Calculated properties

Crystal; Symmetry; Method; Result
NiRhZn; P-3m1, no. 164; r2SCAN meta-GGA; "occupation n_3d per Ni atom 8.8; occupied Ni 3d band center relative to the Fermi level -1.95 eV; occupation n_4d per Rh atom 8.6; occupied Rh 4d band center relative to the Fermi level -2.47 eV; occupation n_3d per Zn atom 10; occupied Zn 3d band center relative to the Fermi level -7.02 eV"
Na5Pr4Si4O16F; I-4, no. 82; r2SCAN meta-GGA; "occupation n_2p per F atom 5.6; centre of gravity of the occupied F 2p states with respect to the top of the valence band -3.16 eV"
Ag2ICl; I-42d, no. 122; r²SCAN+rVV10; "occupation n_4d per Ag atom 9.9; centre of gravity of the occupied Ag 4d states with respect to the top of the valence band -2.61 eV; occupation n_5p per I atom 5.5; centre of gravity of the occupied I 5p states with respect to the top of the valence band -2.44 eV; occupation n_3p per Cl atom 5.6; centre of gravity of the occupied Cl 3p states with respect to the top of the valence band -3.59 eV"
Ba3Bi2InO9; P-3m1, no. 164; r2SCAN meta-GGA; "occupation n_5s per In atom 0.5; occupied In 5s band center relative to the Fermi level -6.24 eV; occupation n_5p per In atom 0.7; occupied In 5p band center relative to the Fermi level -4.43 eV; occupation n_2p per O atom 5.1; occupied O 2p band center relative to the Fermi level -3.14 eV"